DFT results

beta-silicon nitride, Fe interstitial ($\mathrm{Fe_{i}}$), charge 0, spin 1, about S6 symmetry, nucleus: N with 3 Si at 1.73 Å, 4.44 Å from the atom with the most spin, mean of 6 alike
functional: DD-PBE0 on HSE06 geometries
isotropic ¹⁴N hyperfine coupling a: -0.53 MHz
axial ¹⁴N hyperfine coupling b (A∥ = a + 2b): 0.06 MHz
quadrupole coupling eQVzz/h of ¹⁴N: -2.40 MHz
net spin on the atom (in its Voronoi cell): -0.001 electrons

W at the Σ11(332)[1$\bar{1}$0] STGB in bcc Mo, GB solute coverage = 1.07 atoms nm⁻²
functional: r2SCAN meta-GGA
remark: this method missed its lab check; the solute's site lies off the boundary plane
segregation energy from its most stable site in bulk Mo (negative if bound) (most stable site): 0.01 eV